| crystal | symmetry | case | method | remark | result |
|---|---|---|---|---|---|
| VTaO4 | Cmc21 | - | PBEsol | - | energy of formation -2.46 eV per atom |
| wurtzite CdS | - | +1% [11-20] uniaxial strain | PBE+D3(BJ) | - | energy relative to the unstrained cell 0.342 meV/atom; uniaxial stress, positive in tension 0.435 GPa |
| S2Ti | - | two-dimensional crystal | GFN1-xTB (tight binding) | without LO-TO splitting | top optical phonon 307 cm⁻¹ |
| BiSbV6 | #187 | (11-20) plane strained biaxially by +3% | PET-MAD-S 1.6 (machine-learned potential) | - | volume 16.4 Å³ per atom |